{"compound": "La2TaVO8", "space_group": "No. 119", "method": "HSE06", "remark": "doubtful: it includes the strain energy of another functional's geometry", "energy of mixing from LaVO4 and LaTaO4 in the I41/amd structure [meV/atom]": 2.446}